Calculated properties

VNi$_{4}$Si$_{3}$ (Cmm2, no. 35) was studied in WC, where its DOS within ~0.2 eV of E$_{F}$ equals 0.733 states/eV per atom.
Within BLYP, TaAg2Al5 (I4/mmm) is found to have a DOS within ~0.2 eV of E$_{F}$ of 0.321 states/eV per atom.
ZnNiCoZr (F222, no. 22) ((110) in-plane biaxial strain of -1.5%) was studied in MS0, where its DOS within ~0.2 eV of E$_{F}$ equals 0.564 states/eV per atom and its avg. Fermi velocity v$_{F}$ equals 3.545 10⁵ m/s.
Co$_{3}$FeSc$_{2}$ (R$\bar{3}$m, no. 166) ((0001) in-plane biaxial strain of +0.8%) was studied in TASK, where its DOS within ~0.2 eV of E$_{F}$ equals 0.637 states/eV per atom, its spin polarization near E$_{F}$ equals -59.52 % and its maximum atom-resolved spin moment equals 2.663 Bohr magnetons.
Co$_{3}$AlRu$_{3}$ (R3m, no. 160) (under uniaxial strain of -1.2% in the [0001] direction) was studied in DFT-PBEsol (remark: not the ground state), where its DOS within ~0.2 eV of E$_{F}$ equals 1.229 states/eV per atom, its spin polarization near E$_{F}$ equals -16.56 %, its maximum atom-resolved spin moment equals 1.534 Bohr magnetons, its strain energy equals 2.406 meV atom⁻¹ and its stress along the uniaxial loading direction (positive for tension) equals -5.294 GPa.
GaCu$_{2}$La (R$\bar{3}$m, no. 166) was studied in DFT-PBEsol, where its DOS within ~0.2 eV of E$_{F}$ equals 0.699 states/eV per atom, its avg. Fermi velocity v$_{F}$ equals 4.057 10⁵ m/s and its total energy with respect to the P63/mmc structure equals -5.06 meV atom⁻¹.
Within vdW-DF-C09, GaRhZr (P$\bar{6}$2m, no. 189) is found to have a DOS within ~0.2 eV of E$_{F}$ of 0.591 states/eV per atom.
Co$_{2}$BaH$_{6}$ (P6/mmm, no. 191) was studied in DFT-r2SCAN, where its DOS within ~0.2 eV of E$_{F}$ equals 0.306 states/eV per atom, its spin polarization near E$_{F}$ equals -64.73 % and its maximum atom-resolved spin moment equals 1.345 Bohr magnetons.
Al$_{3}$Cu$_{3}$MoNb (Pmm2, no. 25) was studied in OFR2, where its DOS within ~0.2 eV of E$_{F}$ equals 0.565 states/eV per atom.
GaPtLaN (P4/nmm, no. 129) was studied in DFT-HSE06, where its DOS within ~0.2 eV of E$_{F}$ equals 0.227 states/eV per atom.
In$_{4}$RhLa$_{2}$Si$_{2}$ (I4/mmm, no. 139) was studied in rMS-RPBEl, where its DOS within ~0.2 eV of E$_{F}$ equals 0.425 states/eV per atom.
Within optB86b-vdW, Fe$_{7}$Co (Fm$\bar{3}$m, no. 225) is found to have a DOS within ~0.2 eV of E$_{F}$ of 1.352 states/eV per atom, a spin polarization near E$_{F}$ of -60.93 % and a maximum atom-resolved spin moment of 2.559 Bohr magnetons.
Within DFT-r2SCAN, CuLi$_{7}$ (Cmmm, no. 65) (+4.5% shear deformation between [010] and [100]) is found to have a DOS within ~0.2 eV of E$_{F}$ of 0.347 states/eV per atom, a strain energy of 0.971 meV atom⁻¹ and a shear component of the stress tensor of 0.438 GPa.
AuCu3-type Tl$_{3}$Y (Pm$\bar{3}$m, no. 221) was studied in r2SCAN+rVV10 (remark: doubtful), where its DOS within ~0.2 eV of E$_{F}$ equals 0.462 states/eV per atom.
Ta2N (P-31m) (+1.5% biaxial strain in the (0001) plane) was studied in v2-sregTM, where its DOS within ~0.2 eV of E$_{F}$ equals 0.349 states/eV per atom.
Within DFT-PBEsol, CuV$_{7}$ (I4/mmm, no. 139) is found to have a DOS within ~0.2 eV of E$_{F}$ of 1.179 states/eV per atom.
hcp Mo was studied in r2SCAN-L, where its DOS within ~0.2 eV of E$_{F}$ equals 1.287 states/eV per atom, its avg. Fermi velocity v$_{F}$ equals 5.050 10⁵ m/s and its ΔE vs. BCC equals 456.1 meV atom⁻¹.
Within DFT-r2SCAN, ZnRu$_{3}$Ge$_{2}$ (P4/mmm, no. 123) (under 9 GPa) is found to have a DOS within ~0.2 eV of E$_{F}$ of 0.623 states/eV per atom.
PdLa$_{2}$P$_{2}$ (P6$_{3}$/mmc, no. 194) (under 1.5 GPa) was studied in TASK, where its DOS within ~0.2 eV of E$_{F}$ equals 0.163 states/eV per atom.
HfTi2Se6 (C2/m) was studied in DFT-PBEsol, where its DOS within ~0.2 eV of E$_{F}$ equals 0.452 states/eV per atom.
Within DFT-HSE06, Ga3BN3Sb (Cm) (at 9 GPa) is found to have a DOS within ~0.2 eV of E$_{F}$ of 0.170 states/eV per atom.
CoV$_{3}$ (P6$_{3}$/mmc, no. 194) was studied in DFT-r2SCAN, where its DOS within ~0.2 eV of E$_{F}$ equals 1.243 states/eV per atom.
Within DFT (LDA), HgPbS$_{2}$ (P4/mmm, no. 123) (fixed PbCdS$_{2}$ cell) is found to have a DOS within ~0.2 eV of E$_{F}$ of 0.225 states/eV per atom and an avg. Fermi velocity v$_{F}$ of 7.571 10⁵ m/s.
Within v2-sregTM, MgCdSTe (I$\bar{4}$m2, no. 119) (under 4 GPa) (remark: doubtful: the average over energy may be far from the value at the Fermi level itself, and can even change the other way) is found to have a DOS within ~0.2 eV of E$_{F}$ of 0.056 states/eV per atom.